Formula  Symmetry  Case  Theory  Result
antiperovskite Mn3ZnN  No. 221  -  DFT-r2SCAN  incompressibility 131 GPa
Cu2CdSnTe2Se2  No. 42  -  r2SCAN+rVV10  ΔE_f -0.3 eV per atom
Au8Sc7AlS16 (gold scandium aluminum sulfide)  No. 166  no spin  r2SCANh  calculated band gap E_g 1.8 eV
ordered AlSb0.75As0.25  No. 215  germanium incorporated on the antimony sublattice  r2SCAN+rVV10, against HSE06's band edges  acceptor level above the VBM 0.11 eV; ionization energy of the deepest defect level, measured from the nearer band edge 0.11 eV